Calculated properties

We ran DFT (PBEsol) on the (100) surface of V4WRu in Cmmm (10.5 Å film) and found that its work function is 4.75 eV.

When a (101) film of IrAuSn4 (about 11 Å thick ({111} on the underlying cubic axes), with Pb for the outermost Sn) is calculated with DFT (PBEsol), the work function is 3.78 eV.

When the (100) surface of D023 Al3Zr (film 4.0 angstroms in thickness) is calculated with r2SCAN meta-GGA, the work function is 3.92 eV. Experimentally, Al3Zr (phase not stated) has a work function of 3.31 eV (1400 K, approximate).

When a neutral vacant scandium site in a sheet of ScTe3 (scandium telluride) (supercell size: 32 atoms) is calculated with r2SCAN+SOC (remark: doubtful), the work function is 4.94 eV.

When the (10-10) surface of hexagonal YSc2Al6 intermetallic in P6/mmm, hexagonal (film 20.1 angstroms in thickness) is calculated with HSE12s, the work function is 4.35 eV.

We ran r2SCAN meta-GGA on the (110) surface of VCo8 in I4/mmm (10.4 Å film) (remark: doubtful) and found that its work function is 4.28 eV.

When the (11-20) surface of rhombohedral InTeS2 in R-3m, rhombohedral (film 13.2 angstroms in thickness) is calculated with TM, the work function is 4.69 eV.

We ran DFT-LDA on the (100) surface of LiFeN in Pmn21 (7.1 Å film) and found that its work function is 3.50 eV.

When the (100) surface of tetragonal HfCu4Zn4 intermetallic in I4/mmm, tetragonal (film 8.4 angstroms in thickness) is calculated with r2SCAN meta-GGA, the work function is 4.55 eV.

We ran r2SCAN meta-GGA on the (100) surface of K2PdTe2 in Immm (8.0 Å film) and found that its work function is 3.29 eV.

We ran r2SCAN meta-GGA on the (11-20) surface of trigonal PdAu3Sn6 intermetallic in P3m1, trigonal (film 6.8 angstroms in thickness) and found that its work function is 4.41 eV.

We ran r2SCAN+SOC on the (010) surface of WRu6Al5 in Cmmm (12.7 Å film) and found that its work function is 4.71 eV.

When the (010) surface of Ag5Sn in Cmmm (6.0 Å film) is calculated with vdW-DF2 (remark: doubtful), the work function is 4.79 eV.

We ran r2SCAN meta-GGA on the (100) surface of tetragonal HfTaNb intermetallic in I4mm, tetragonal (film 5.0 angstroms in thickness) and found that its work function is 3.53 eV.

When the (100) surface of monoclinic In5Sn2Bi4 intermetallic in P2/m, monoclinic (film 8.3 angstroms in thickness) is calculated with DFT (PBEsol), the work function is 3.89 eV.

When a sheet of monoclinic TaSnPtS6 (tantalum tin platinum sulfide) in Cm, monoclinic (2-layer stack) is calculated with optB86b-vdW, the work function is 5.41 eV.